crystal & method & work of interfacial separation [J/m²] & minimum interfacial distance [angstrom] & interface dipole [eV] \\
\hline
film of Bi$_{2}$GeO$_{5}$ (100) (Cmc2$_{1}$) on Ge$_{2}$ON$_{2}$ (110) (Cmc2$_{1}$) & r²SCAN+rVV10 & 2.00 & 1.79 & -1.88 \\